the reaction Mo(NH2)Br* + H* → Mo(NH2)* + HBr* on Mo/N-terminated β-Mo2N(001) / rev-vdW-DF2 (remark: this method puts whole depositions too far uphill; the program warned about an electronic state) / ΔE of reaction with adsorbates at infinite separation 2.65 eV
decomposition step of surface-bound cyclic C(CH3)CH2CH2CH2CH2 to cyclic C(CH3)CH2CH2CH2CH plus adsorbed H on Pt(111) / rev-vdW-DF2 (remark: not checked against measurements) / ΔE of reaction with adsorbates at infinite separation -0.44 eV